We ran SevenNet-0 (machine-learned potential) on NbCo$_{2}$Al$_{3}$ in P4/mmm, #123 and found that its softest optical mode frequency at q = 0 (negative if unstable) is 89.73 1/cm.
We ran EV93 on ordered GaSe$_{0.75}$S$_{0.25}$ in P6$_{3}$mc, #186 and found that its calculated lowest direct band-gap energy E$_{dir}$ is 1.609 eV.
We ran DFT-PBEsol on Ir3Mg4 in R-3m and found that its softest optical mode frequency at q = 0 (negative if unstable) is 25.20 1/cm.
We ran SevenNet-l3i5 (machine-learned potential) on Ag$_{3}$GeF$_{7}$ in R3m, #160 (+3% [11$\bar{2}$0] uniaxial strain) and found that its average volume per atom is 14.0 Å3/atom.